crystal  system  functional  solution enthalpy ΔH_sol of beryllium [eV]  solution energy of Be at the solubility limit [eV]  ΔV_rel(Be) [Å^3]  binding energy between a vacancy and a solute Be atom [eV]
orthorhombic ruthenium diboride  dilute solid solution of beryllium  r²SCAN  0.06  0.35  1.5  0.27